Computed values

DFT-r2SCAN run on Sr₂FeAlO₆ (space group P4/mmm), v(Al)[0] center, simulation box of 40 atoms finished: DOS near E_F (about ±0.4 eV) = 0.498 states/eV per atom, electron spin polarization in an energy window around E_F = -17.58 %, highest spin magnetic moment among all atomic sites = 2.799 Bohr magnetons
PET-OMAD-S+D3(BJ) (machine-learned potential) run on BaSrAl4S4Se4 (space group C222) finished: mean atomic volume = 24.4 Å³/atom
DFT-HSE06 run on B₅PAs₃Sb (space group R3m) finished: calculated energy gap = 1.10 eV
DFT-r2SCAN run on MgHfIr₂ (space group P4/mmm), (110) surface plane, 4.5 Å thick film finished: surface energy per unit area = 1.96 J m-2
r²SCAN+SOC run on Ta₉Nb₂ (space group C2/m), (001) surface plane, 10.9 Å thick film finished: calculated energy gap = 0.00 eV
DFT-r2SCAN run on LaYIrGa (space group Amm2), (010) surface, 8.3 Å film finished: DOS near E_F (about ±0.2 eV) = 0.858 states/eV per atom
MACE-MPA-0 (machine-learned potential) run on ScSbO₄ (space group P2₁/c) finished: frequency of the lowest Γ-point optical mode (negative values denote imaginary frequencies) = 120.4 cm^-1
DFT-r2SCAN run on Ti₅Sb₃, (101)-oriented film, roughly 7 Å in thickness, outermost Ti sites occupied by Zr finished: work function Φ = 3.68 eV
DFT-r2SCAN run on Ba₂TiSnO₆ (space group Amm2), Cuᵢ[0] center, 30-atom simulation cell, with respect to the elemental phases finished: formation enthalpy = 4.96 eV
SCAN+rVV10 run on ordered LaZr₀.₂₅Ti₀.₇₅Si (space group I4̄2m) finished: DOS near E_F (about ±0.4 eV) = 1.110 states/eV per atom, excess enthalpy over a mechanical mixture of P4/nmm LaZrSi and P4/nmm LaTiSi = 8.923 meV per atom
SevenNet-l3i5 (machine-learned potential) run on WNi4 (space group I4/m), (101) surface, 11.9 Å film finished: surface energy per unit area = 2.67 J m-2
PET-MAD-S 1.6 (machine-learned potential) run on Ba₃ZnInGe₂ (space group C2/c) finished: E_form = -0.63 eV per atom
DFT-HSE06 run on GaF3 (space group R-3c), neutral F vacancy, 32-atom cell finished: calculated maximum bandgap in the neighbourhood of the Fermi energy = 5.214 eV, calculated HOMO-LUMO gap = 1.175 eV, total magnetization of the cell = 1 Bohr magnetons, highest spin magnetic moment among all atomic sites = 0.056 Bohr magnetons; vs observed: undoped GaF3 (R-3c): band gap 9.8 eV
r²SCAN+rVV10 run on TiMn₂O₆ (space group P3̄1m), Oᵢ[0] center, simulation box of 27 atoms (remark: not the ground state) finished: total magnetization of the cell = 18 Bohr magnetons, highest spin magnetic moment among all atomic sites = 2.573 Bohr magnetons
r²SCAN+SOC run on SrAu₂Cu (space group R3̄m), (101̄0) surface plane, 6.4 Å thick film finished: work function Φ = 3.71 eV
DFT-PBEsol run on LaSc₂Ga₂ (space group I4/mmm) finished: stiffness matrix element C33 = 127.2 GPa, stiffness matrix element C44 = 44.80 GPa, VRH Poisson's ratio = 0.269, longitudinal wave velocity of the polycrystalline aggregate = 4.736 km/s, transverse sound velocity v_t of the polycrystalline aggregate = 2.662 km/s, Debye temperature from elastic wave velocities = 308.5 K
DFT-r2SCAN run on Mn3Sn (space group P63/mmc), (0001) surface, 4.2 Å film (remark: doubtful) finished: work function Φ = 4.27 eV
OFR2 run on ordered Hf₀.₇₅Zr₀.₂₅Ru (space group Pmmm), Hᵢ[0] center, 32-atom simulation cell, with respect to the elemental phases (remark: doubtful: it includes the strain energy of another functional's geometry) finished: formation enthalpy = 0.24 eV
N12 run on ordered Mg₀.₄Zn₀.₆S₀.₈Te₀.₂ (space group R3m), (112̄0) surface plane, 7.9 Å thick film (remark: doubtful: it includes the strain energy of another functional's geometry) finished: surface energy per unit area = 0.23 J m-2
optB88-vdW run on PdSnF6 (space group P-31c), In substituting for Pd, 1 in 6 (remark: doubtful: it includes the strain energy of another functional's geometry) finished: energy of substitution = -4.58 eV
HISS run on Hf5S7Se3 (space group Cm), sheet, 2 layers (remark: doubtful) finished: average electron effective mass = 0.43 m_0
DFT-r2SCAN run on MgIrO₄ (space group P2₁/c), (001) surface plane, 5.0 Å thick film finished: surface energy per unit area = 1.29 J m-2
PET-OMat-S (machine-learned potential) run on Sn3GeS3Se5 (space group P3m1), neutral Sn-on-S antisite (site 1 of 3), 48-atom cell, from the pure elements (remark: doubtful: it includes the strain energy of another functional's geometry) finished: formation enthalpy = -0.36 eV
DFT-PBEsol run on BaLaAu4 (space group I-4m2), Cu substituting for Au (site 1 of 2), 1 in 20 finished: energy of substitution = 0.69 eV